DFT results

SevenNet-0 (machine-learned potential) run on HfN (P63/mmc), (10-10) surface plane, 5.4 Å thick finished: surface energy γ = 1.85 J/m^2
PET-MAD-S 1.6+D3(BJ) (machine-learned potential) run on ordered In0.5Ga0.5S (R3m) finished: Voigt–Reuss–Hill shear modulus = 20.64 GPa, Hill-averaged Young's modulus = 51.87 GPa, elastic constant C11 = 96.67 GPa, elastic constant C12 = 31.12 GPa, elastic constant C13 = 13.14 GPa, elastic constant C33 = 43.04 GPa
PET-OMAD-S (machine-learned potential) run on ordered AgTaS1.5Te1.5 (Amm2), Cd_Ag, substitution level 1/6 finished: substitutional energy = -0.24 eV
DFT-PBE run on TaWMoP3 (P3m1) finished: N(E) within ~0.4 eV of EF = 0.407 states/eV per atom
DFT-PBE run on Si8Ge7Sn (Cm), neutral Si vacancy (site 2 of 8), 48-atom cell finished: average outward breathing displacement of the defect's nearest neighbours = -0.388 Å, displacement d_max of the most displaced host atom = 0.437 Å
PET-OMat-S (machine-learned potential) run on ordered Hf0.5Ti0.5IrSi2 (Pm), Pt_Ir (site 1 of 2), substitution level 1/8 finished: substitutional energy = -0.16 eV
SevenNet-0 (machine-learned potential) run on ordered HfSnS1.5Te2Se0.5 (Pm) (remark: doubtful: it includes the strain energy of another functional's geometry) finished: E_mix (ref. Hf2Sn2S3Se5 and Hf2Sn2S3Te5, both Pm) = -15.55 meV/atom
r2SCAN+rVV10 run on TiO2 (Pnma), vanadium-on-Ti substitution, substitution level 1/8 finished: calculated maximum gap around the Fermi energy = 2.206 eV, calculated gap between the highest occupied and lowest unoccupied levels = 1.056 eV; vs measured: undoped TiO2 (anatase, I41/amd): band gap 3.2 eV (bulk)